Within DFT (r2SCAN), LaNi2Al9 (space group P6/mmm) is found to have a mean Bader basin volume (La) of 25.5 Å³, a mean Bader basin volume (Ni) of 32.0 Å³ and a mean Bader basin volume (Al) of 13.0 Å³.